Simulation summary

hexagonal niobium iron arsenide (NbFeAs) (space group No. 189); PBEsol (remark: not the ground state); incompressibility: 230 GPa
trigonal vanadium cobalt nickel silicide (V2CoNi2Si4) (space group No. 156); vdW-DF-cx; calculated band gap: 0.0 eV